| Compound | System | Method | Remark | out-of-plane IR intensity per cell [km/mol] |
|---|---|---|---|---|
| alpha-cristobalite SiO2 (101) surface carrying 4.9 × 10¹⁴ single silanols/cm² | band of the antisymmetric deformation of CH3 bonded to O (4 modes per cell) at the reacting site after the step O-Hf(OMe)3* → O-HfH(OMe)2* + H2C=O (earlier: Hf(OMe)4 monomer binds at O-H and loses OMe as MeOH), cell covering 1.6 square nanometres | r2SCAN+rVV10 | not checked against measurements; the product may have lower forms | 10 |